First-principles data

Task: estimate the LAK on r2SCAN geometries result for Fd-3m Ge_(1−x)Be_x with x = 0.781% (3.4×10²⁰ substitutional Be atoms per cm³) (non-SOC calculation, ordered array of neutral impurities, host at its undoped r2SCAN lattice constants, conduction band edge defined at L) (remark: the same calculation in HSE06 missed its lab check).
Answer: upward shift of the absorption onset energy 0.531 eV, optical m* for p-type carriers 0.300 mₑ and unscreened plasma frequency 1.77 eV

Task: estimate the HSE06 on r2SCAN geometries result for Al:CdS in the wurtzite (P6₃mc) phase at [Al] = 1.2×10²¹ cm⁻³ (6.25% of the Cd sites) (non-SOC calculation, ordered array of charge-neutral dopants, undoped r2SCAN+rVV10 cell parameters) (remark: not checked against measurements).
Answer: shift of the valence band maximum on doping, referenced to the host atomic cores -0.070 eV, spectral weight retained by the valence band edge 81 %, fraction of the valence band edge state on aluminum 0.1 %, ΔEC on doping (host-core aligned) -0.265 eV, CBM spectral weight 96 % and Al character of the CBM 3.7 %

Q: What does LAK ΔSCF on r2SCAN geometries give for an In atom (neighbours O at 2.11, 2.15, 2.21, 2.26 and 2.26 Å; H at 1.85 Å; nearest metal Ga at 3.01 Å; 1.85 Å from the defect) at an O vacancy holding one H (charge -1; as H on metal; the missing O was bonded to 2 In and 1 Ga; nearest metals In at 1.9 Å, In at 2.0 Å, Ga at 2.8 Å, In at 3.4 Å and In at 3.4 Å) in amorphous In-Ga mixed oxide with a molar In-to-Ga ratio of 2:1 (remark: not checked against measurements; a learned potential made the glass; it may ionize in a larger cell; metals trap two of the electrons, and in HSE06 such forms are almost never as stable as charge +1; includes a lasting rearrangement of the glass; without the cell's charged background, about 0.2 eV higher per unit of positive charge)?
A: The XPS chemical shift ΔEb of the In 3d level relative to its mean in the defect-free film is -0.28 eV.

Q: What does r2SCAN+rVV10 give for ferroelectric t-PbTiO3(001) (P4mm) between (001)-oriented copper plates with no voltage across them (16 cation planes from TiO2 at the bottom to PbO at the top, Cu (fcc) strained to the film's in-plane cell, sharp-interface monodomain model, P directed bottom to top after flipping spontaneously) (remark: not checked against measurements; the electrode is strained by up to 8.7%; a band edge is near the Fermi level in r2SCAN+rVV10, so carriers may spill into the film)?
A: The polarization perpendicular to the film for the geometry of its central layers, taken at zero electric field is 80.3 μC/cm2 and the electric flux density D at mid-thickness of the film is 79.0 μC/cm2.

Q: What does r2SCAN-D4/SMD//B3LYP-D4 give for Ge-O bond breaking by H2O in the water-solvated Ge(OH)3-OGe(OH)3 cluster model of GeO2 (1 further explicit water, in pure water, an alternative to the lowest path found, associative path) (remark: this method missed its lab check)?
A: The Gibbs free energy of activation ΔG‡ at 25 °C for the greatest climb from the reactants or any previously reached minimum is 55.4 kJ mol⁻¹.

Q: What does DD-PBE0 on HSE06 geometries give for Hf on Al's site next to Sc on Al's site in wurtzite AlN (P63mc) (charge 0, spin 1/2, about C1 symmetry, nucleus: Al with 4 N at 1.84 to 1.91 Å, 3.14 Å from the atom with the most spin) (remark: the isotropic part lacks core polarization)?
A: The isotropic ²⁷Al HFCC is 16.9 MHz and the b(²⁷Al) = (A∥ − A_iso)/2 is 0.81 MHz.

Q: What does optB88-vdW//rev-vdW-DF2 give for the reaction HCOOH* + Br* → HCOO* + HBr* on the Mo(111) surface (remark: not checked against measurements)?
A: The reaction energy for separately adsorbed reactants and products is 1.41 eV.

Q: What does LAK on r2SCAN geometries give for a Ga atom (bonded to 4 O; 3.79 Å from the defect) at an O vacancy (charge +2; the missing O was bonded to 1 In and 2 Ga; nearest metals Ga at 1.8 Å, In at 2.1 Å, Ga at 2.6 Å, Ga at 3.2 Å and In at 3.3 Å) in amorphous In-Ga mixed oxide with a molar In-to-Ga ratio of 1:2 (remark: such values missed their lab check; a learned potential made the glass; includes a lasting rearrangement of the glass)?
A: The NQCC C_Q for Ga-71 is 10.0 MHz.

Q: What does DD-r2SCAN give for the oxygen–hydrogen complex (O(N)–H(i)) in α-GaN (overall spin moment 0 μB when the defect charge is +2, 1 μB when it is +1, metastable arrangement when it is +2) (remark: one charge is never the lowest (negative U); the pair isn't bound at some charges; such values missed their lab check)?
A: The vertical photoionization energy for electron emission from charge state +1 is 1.78 eV and the classical (Franck-Condon) emission energy for radiative hole capture at charge +1 is 1.91 eV.

Task: estimate the r2SCAN on HSE06 geometries result for a vanadium substitutional in C (Fd-3m, No. 227) (charge state 0, S = 1/2, approximately D2d symmetry).
Answer: summed spin population Σρ(C) 0.13 electrons and summed spin population Σρ(V) 0.87 electrons

Task: estimate the PBE0-D3(BJ)/SMD//B3LYP-D4 result for the aqueous cleavage of the Ge-O bond of Ge(GeH3)3-OGeH3 (a cluster model of germanium's native oxide) by F⁻ (1 M etchant, 3 more waters treated explicitly, associative channel) (remark: this method missed its lab check; no saddle was found, so a constrained structure stands in for it).
Answer: Gibbs free energy change at 25 °C from the separated reactants to transition state 1 (Ge-F bond-forming step) 69.8 kJ mol⁻¹ and G(TS2) − G(separated reactants) for the Ge–O bond-breaking step at 25 °C 84.0 kJ mol⁻¹

Q: What does harmonic transition-state theory on optB88-vdW//rev-vdW-DF2 give for the reaction AlBr2Cl* → AlBr2* + Cl* on Al-terminated D023-ZrAl3(110) (remark: the same calculation in rev-vdW-DF2 missed its lab check on barriers)?
A: The log10 of the forward rate coefficient in s⁻¹ at 200 °C is 11.7, the log10 of the forward rate coefficient in s⁻¹ at 300 °C is 11.9, the log10 of the forward rate coefficient in s⁻¹ at 400 °C is 12.0, the 300 °C reverse rate constant per site at unit coverages, log10(k/s⁻¹) is 11.2 and the log10 of the fraction of gas-phase collisions with the surface that lead to reaction at 300 °C is 0.0.

Task: estimate the ωB97X-D3(BJ) result for the pre-reaction complex of the gas-phase ligand exchange TaH3Br2 + AlH3 → TaH4Br + AlH2Br (spin multiplicity 1).
Answer: ΔS with respect to the free reactants at 298 K and 1 bar -156.2 J/(mol K), Ta–Al distance for the extra bond between the two reactants 2.77 Å, Ta-Al MBO (additional reactant–reactant bond) 0.49, H–Al distance for the extra bond between the two reactants 1.73 Å, H-Al MBO (additional reactant–reactant bond) 0.39 and total Hirshfeld charge of the reactant 1 fragment 0.03 e

Q: What does PBEsol ΔSCF on HSE06 geometries give for a Si atom (bonded to 3 O at 1.62 to 1.64 Å and 1 Si at 2.45 Å; 1.3 Å from the defect's centre; 6.1 Å into the amorphous SiO2 from the other interface) at an O vacancy (charge 0; 5.6 Å into the amorphous SiO2 from the interface) in a stack of SiO2 on Si(111) (remark: atoms' shifts narrowly missed their lab check; one small model of the interface; the frozen core made Si's shifts 12% too large in test molecules)?
A: The Si 2p BE shift vs. the same atom without the defect is -0.68 eV, the initial-state term of ΔEB(Si 2p) relative to the same atom in the defect-free model is -0.21 eV and the screening part of the defect-induced Si 2p core-level shift (same atom, with vs. without the defect) is -0.47 eV.

Q: What does HSE06 on r2SCAN geometries give for an O atom (bonded to 2 In and 1 Ga; 3.17 Å from the defect) at interstitial H (charge -1; as H on metal; nearest metals Ga at 1.9 Å, Ga at 2.0 Å, In at 2.0 Å, Zn at 2.6 Å and In at 3.3 Å) in In-Ga-Zn oxide (amorphous, 2:3:1 metal atomic ratio) (remark: such values missed their lab check; a learned potential made the glass; usually not the lowest form at this charge)?
A: The NQCC C_Q for ¹⁷O is 5.55 MHz.

Q: What does PBEsol ΔSCF on r2SCAN+rVV10 geometries give for a surface C atom (bonded to 3 Si, and to C of the adsorbate; level with the adsorbate-free surface's top heavy atom) beside intact adsorbed aniline on clean 4H-SiC(11-20) surface (adsorbate coverage of 0.93 per nm²)?
A: The C 1s BE (vs. E_vac of the adsorbate-free surface, one-point calibration to experiment) is 289.05 eV and the C 1s binding energy shift relative to the substrate peak is 0.95 eV.